Computed values

Ag1 Ir1 La2(11-20) surface (space group R-3m), 6.3 Å film / DFT (PBEsol) / calculated band gap 0.0 eV
Al1 Ga3 In1 N5 (space group R3m) / WC / calculated largest gap near EF 0.876 eV / calculated HOMO-LUMO gap 0.876 eV
As5 Ga1 In4(100) surface (space group I-4), 14.2 Å film / WC / IP 4.5 eV
Nb5 Ta4(10-10) surface (space group P-3m1), 8.0 Å film / DFT (PBEsol) / electron work function 4.0 eV
HgGeSb2 (space group I-42d), (110) surface, 11.2 Å film / DFT-LDA / IP 4.6 eV
C1 Ge4 Sn5 (space group I-4) / GFN1-xTB (tight binding) / cell volume per atom 24 Å^3/atom
BaWN3 (space group C2/m), (001) surface, 12.4 Å film / mBEEF / IP 3.6 eV
Ti5C4O (space group Immm), (001) surface, 7.6 Å film / r2SCAN meta-GGA / specific surface energy 3.6 J m⁻²